Simulation summary

When SiCl2 adsorbed on Mo(111) is calculated with RPBE//rev-vdW-DF2 (remark: the same calculation in rev-vdW-DF2 missed its lab check; some starts fell apart, so it may be short-lived), the Ead (negative = bound) is -2.62 eV and the formation energy E_f with respect to gaseous HCl, SiH4 and H2 is -2.70 eV.

When CoCp2 adsorbed on amorphous Al2O3 with 7.2 OH per nm² (undissociated, 0.90 molecules/nm²) is calculated with r²SCAN+rVV10 in VASP (remark: not checked against measurements; one small patch, and a learned potential made the glass; the surface is metastable, as it has a lower form), the energy of adsorption, negative when adsorption is favorable is -0.87 eV.